DFT results

compound & space group & case & functional & remark & result \\
\hline
ordered In0.125Al0.875N & Cm, no. 8 & Zn_In, an ordered alloy, with chemical potentials relative to the elements of -0.03 eV for Zn and 0 eV for In & r2SCAN with HSE06 band edges & the defect may not keep this charge in a larger cell; not checked against measurements & defect formation energy of the +1 charge state for EF at the valence band edge 1.84 eV \\
the gas-phase reaction AlMe2(SiCl3) → AlMe2 + SiCl3 & - & - & ωB97M-V//PBE0-D3(BJ) & not checked against measurements & bond dissociation enthalpy (BDE) at 298 K 316.7 kJ mol⁻¹; reaction Gibbs free energy at 298 K and 1 bar 272 kJ mol⁻¹; reaction Gibbs free energy at 500 K and 1 bar 239 kJ mol⁻¹; reaction Gibbs free energy at 700 K and 1 bar 206 kJ mol⁻¹ \\
gas-phase EI fragmentation pathway GeHF2Cl + e⁻ → GeF2Cl + H⁺ + 2e⁻ & - & - & PBE0-D3(BJ)//ωB97X-D3(BJ) & not checked against measurements & thermochemical onset at 0 K 16.99 eV \\
C & Fd-3m & interstitial W, with the pure elements as reservoirs & HSE06 & a lower state may be missing; not converged with the cell's size; a hybrid suits this metal reservoir poorly; not checked against measurements & formation energy (EF = Eg/2) 20.48 eV; favoured charge state with the Fermi energy at the middle of the band gap 0.00 e; defect formation energy of the +1 charge state for EF at the valence band edge 19.60 eV; defect formation energy of the 0 charge state for EF at the valence band edge 20.48 eV; defect formation energy of the -1 charge state for EF at the valence band edge 25.16 eV \\
bare, unpassivated (-111) surface of the monoclinic polymorph of ZrO2 & - & surface Zr atom (bonded to 8 O; 4.6 Å below the adsorbate-free surface's top heavy atom; one of 2 alike) beside reacted F2 (split into 2 × F (on Zr)), coverage 0.75 per nm² & r2SCAN+rVV10 & other products may be lower & smallest bonded Zr–O distance 2.07 angstrom; max. Zr-O bond distance 2.26 angstrom \\
bare Mo(110) slab & - & C atom (bonded to H, N and C, and to Mo of the surface; one of 2 alike) of intact adsorbed pyrrole, coverage 0.89 per nm² & r2SCAN ΔSCF on r2SCAN+rVV10 geometries & not checked against measurements & core-level C 1s binding-energy shift (relative to C bonded to H, N and C in gaseous pyrrole, after adding the adsorbate-free surface's work function) -1.38 eV; initial-state part of the C 1s shift (relative to C bonded to H, N and C in gaseous pyrrole, after adding the adsorbate-free surface's work function) 1.72 eV; final-state (screening) part of the C 1s shift (relative to C bonded to H, N and C in gaseous pyrrole, after adding the adsorbate-free surface's work function) -3.10 eV \\
polar orthorhombic (Pca21) HfO2 with Sc on 6.25% of the cation sites and compensating vacancies on 1.56% of the O sites & - & (001) film at -3% biaxial strain, one quasi-random Hf30Sc2O63 cell, single domain, axis 1 the long one and 3 along the polarization as counted from fluorite & r2SCAN+rVV10 & not checked against measurements & second-order elastic constant C44 96 GPa; second-order elastic constant C55 107 GPa; second-order elastic constant C66 153 GPa \\
AlEt3 adsorbed on bare θ-TaN(0001), ending in Ta & - & coverage 1.12 per nm², intact & r2SCAN+rVV10 & the surface is metastable, as it has a lower form & adsorbate-induced work-function shift, Δφ -1.23 eV \\
the sublimation 1/2 Al2(NEt2)2H4(s) → AlC4H12N(g) & - & molecular crystal, space group P21/c, 2 formula units per primitive cell & rev-vdW-DF2 & this method missed its lab check on differences between like compounds; this functional's sublimation energies depend on the pseudopotentials & electronic sublimation energy (no vibrational corrections) 160.9 kJ mol⁻¹; heat of sublimation at 298 K 154.7 kJ mol⁻¹ \\
hydroxylated wurtzite ZnO(0001) slab carrying 5.6 bridging OH groups per square nanometer & - & band of the rock of CH3 bonded to Si (mixed with the antisymmetric Si-C stretch of CH3 bonded to Si; the 2nd highest in wavenumber of 3 such; 2 modes per cell) at the reacting site after the step O-H* + SiMe3(NMe2) → O-SiMe3* + HNMe2, 1.1 nm² cell & r2SCAN+rVV10 & the slab has an unscreened polarization field; the product may have lower forms & contribution of the assigned motion to the band 70 % \\
HfN & Fm-3m, no. 225 & fluorine trapped by the nitrogen vacancy, F next to 6 Hf, including the vacancy's formation, F taken from F2 gas, removed N referred to the pure element & r2SCAN+rVV10 on rescaled r2SCAN geometries & not checked against measurements & E_sol (no ZPE) 1.35 eV; E_sol incl. r2SCAN ZPE 1.35 eV \\
an isolated pair of neutral Mg and Se atoms & - & lowest electronic state found, the interaction energy over the bare nuclei's repulsion & scalar-relativistic r2SCAN & not checked against measurements & screening function of the repulsive pair potential at 0.2 Å 0.266; screening function of the repulsive pair potential at 0.25 Å 0.209; screening function of the repulsive pair potential at 0.3 Å 0.164; screening function of the repulsive pair potential at 0.35 Å 0.130; screening function of the repulsive pair potential at 0.4 Å 0.104; screening function of the repulsive pair potential at 0.45 Å 0.0851 \\